ZnMgPI [No. 156], at 4 GPa
functional: HSE06@PBE
calculated band gap: 1.95 eV

Tl2Sr2NP [No. 47]
functional: PET-OMat-S (machine-learned potential)
lowest optical phonon at the zone centre (negative if imaginary): -167.4 cm⁻¹

Zn3SeTe2 [No. 156]
functional: PBE+D3(BJ)
remark: without LO-TO splitting
highest zone-center phonon: 219 cm⁻¹

CaSrTi2O6 [Amm2], -1% biaxial strain in the (001) plane
functional: DFT (r2SCAN)
longest distance from Ti to its first shell of neighbours: 2.047 Å
strain normal to the (001) plane: 0.743 %